Simulation summary

Crystal & Space group & System & Theory & Remark & Result \\
\hline
AlN & No. 186 & ordered C-for-N substitution (1 per 8 N sites), wurtzite structure, neutral Al8N7C cell of symmetry Cm, in shear on (10-10) along [-12-10], other stresses relaxed & DFT (r2SCAN) & the cell distorts with no load, and only one orientation of that was followed & true shear stress (at 1.4% shear strain) 1.53 GPa; true shear stress (at 3.5% shear strain) 3.85 GPa; true shear stress (at 7% shear strain) 7.67 GPa; true shear stress (at 10.5% shear strain) 11.2 GPa; true shear stress (at 14% shear strain) 14.1 GPa; true shear stress (at 17.5% shear strain) 16.2 GPa \\
Si & No. 227 & ordered Be-for-Si substitution (1 per 16 Si sites), neutral Si15Be cell of symmetry F-43m, in shear on (111) along [11-2], other stresses relaxed & DFT (PBEsol) & - & true shear stress (at 1.4% shear strain) 0.48 GPa; true shear stress (at 3.5% shear strain) 1.09 GPa; true shear stress (at 7% shear strain) 2.16 GPa; true shear stress (at 10.5% shear strain) 3.16 GPa; true shear stress (at 14% shear strain) 4.22 GPa; true shear stress (at 17.5% shear strain) 5.02 GPa \\
GaN & No. 186 & wurtzite structure, in shear on (11-22) along [11-2-3], other stresses relaxed & DFT (PBEsol) & - & true shear stress (at 21% shear strain) 20.5 GPa; true shear stress (at 23.2% shear strain) 20.9 GPa; true shear stress (at 24.5% shear strain) 20.7 GPa; true shear stress (at 25.4% shear strain) 20.6 GPa; true shear stress (at 26.2% shear strain) 20.0 GPa; true shear stress (at 28% shear strain) 17.3 GPa \\